Simulation summary

fluorinated wz-ZnO(101̄0) (11.9 F/nm²) with adsorbed BF₃, associative (non-dissociative) adsorption at 0.75 nm⁻² by ωB97M-V//r²SCAN+rVV10 (remark: not checked against measurements; the surface is metastable, as it has a lower form) → adsorption energy (negative if bound) -1.21 eV
HCl adsorbed on bare β-Si3N4(10-10), coverage 0.76 per nm², intact by rev-vdW-DF2//r²SCAN+rVV10 (remark: not checked against measurements; at best metastable, as a reacted form is lower in r2SCAN+rVV10) → adsorption energy (negative if bound) -0.60 eV
pyrrole adsorbed on bare Si(100), with buckled dimers (p(2×2)), associative (non-dissociative) adsorption at 0.85 nm⁻² by RPBE-D3//r²SCAN+rVV10 (remark: the same calculation in r2SCAN+rVV10 missed its lab check) → adsorption energy (negative if bound) -1.11 eV
WF₆ adsorbed on OH-terminated amorphous HfO₂ (6.7 OH nm⁻²), associative (non-dissociative) adsorption at 0.84 nm⁻² by ωB97M-V//r²SCAN+rVV10 (remark: not checked against measurements; partly dissociated, with a bond stretched by over 18%; one small patch, and a learned potential made the glass; a bond of the surface opens) → adsorption energy (negative if bound) -1.96 eV
Si2H6 adsorbed on Si-terminated NiSi2(111) precovered with 3.3 acac per nm², 1.54 nm² cell, acac: acetylacetonate by optB88-vdW//rev-vdW-DF2 (remark: the same calculation in rev-vdW-DF2 missed its lab check on clean surfaces) → adsorption energy (negative if bound) -0.45 eV
HCl adsorbed on Co(0001), with a full layer of H in fcc hollows, coverage 1.19 per nm², intact by r²SCAN+rVV10 (remark: not checked against measurements) → adsorption energy (negative if bound) -0.17 eV
AlCl3 adsorbed on α-cristobalite SiO2(101) with 4.9 Si-H per nm², coverage 0.61 per nm², intact by RPA+rSE@PBEsol//r²SCAN+rVV10 (remark: not checked against measurements; counts from the monomer, though the vapour can be largely dimers) → adsorption energy (negative if bound) -0.93 eV
AlMe2(OiPr) adsorbed on bare Rh(111), associative (non-dissociative) adsorption at 1.01 nm⁻² by r²SCAN+rVV10 (remark: this method missed its lab check; partly dissociated, with a bond stretched by over 18%; counts from the monomer, though the vapour can be largely dimers; at best metastable, as a reacted form is lower in r2SCAN+rVV10) → adsorption energy (negative if bound) -2.75 eV
adsorbed N₂H₄ on Ir(111) with preadsorbed F at 7.8 atoms/nm², surface cell area 1.03 nm² by optB88-vdW//rev-vdW-DF2 (remark: the same calculation in rev-vdW-DF2 missed its lab check on clean surfaces) → adsorption energy (negative if bound) -3.78 eV, change in adsorption energy from the clean surface (positive if weaker) -2.14 eV
SiCl₄ adsorbed on the clean anatase TiO₂(001) surface, associative (non-dissociative) adsorption at 0.78 nm⁻² by ωB97M-V//r²SCAN+rVV10 (remark: not checked against measurements; the real surface's reconstruction is left out; at best metastable, as a reacted form is lower in r2SCAN+rVV10) → adsorption energy (negative if bound) -1.92 eV
SiMe2(NMe2)2 adsorbed on bare θ-TaN(0001), ending in Ta, associative (non-dissociative) adsorption at 1.12 nm⁻² by vdW-DF2 (remark: the same calculation in r2SCAN+rVV10 missed its lab check; the surface is metastable, as it has a lower form; at best metastable, as a reacted form is lower in r2SCAN+rVV10) → adsorption energy (negative if bound) -0.72 eV
adsorbed AlH₂I on Al-terminated θ-CuAl₂(001) by r²SCAN+rVV10//rev-vdW-DF2 (remark: the same calculation in rev-vdW-DF2 missed its lab check) → adsorption energy (negative if bound) -2.13 eV, formation energy (against Al(s), HI(g) and H2(g)) -2.12 eV
atomic Cl adsorbed on Ru(0001), with a quarter layer of O in hcp hollows (2×2), 0.99 adsorbates per nm² by rev-vdW-DF2 (remark: not checked against measurements) → adsorption energy (negative if bound) -3.46 eV, adsorption energy (against half a free Cl2 molecule) -2.04 eV
Sn(NMe2)4 adsorbed on bare AlN(10-10), coverage 0.59 per nm², intact by HSE06-D3//r²SCAN+rVV10 (remark: not checked against measurements; at best metastable, as a reacted form is lower in r2SCAN+rVV10) → adsorption energy (negative if bound) -5.64 eV
CN on the bare copper (111) surface, associative (non-dissociative) adsorption at 1.14 nm⁻² by r²SCAN+rVV10 (remark: this method missed its lab check) → adsorption energy (negative if bound) -3.98 eV
RuO₄ adsorbed on a bare TiN(100) slab, associative (non-dissociative) adsorption at 0.86 nm⁻² by r²SCAN+rVV10 (remark: this method missed its lab check; partly dissociated, with a bond stretched by over 18%) → adsorption energy (negative if bound) -8.75 eV